ScAg₃Zn₈ in No. 156
functional: vdW-DF2
V/N: 16.7 Å^3/atom